DFT results

## orthorhombic CGe$_3$Si$_2$Sn$_2$ (space group Amm2, No. 38), +0.5% uniaxial strain parallel to [010]
GFN1-xTB (tight binding) results
volume: 21.6 Å³ per atom